C2 Nb1 Zr1 [#166]; r²SCAN; ratio of the density of states at the Fermi level to its mean on the fuller side: 0.93; mean density of states on the fuller side: 0.33 per eV per atom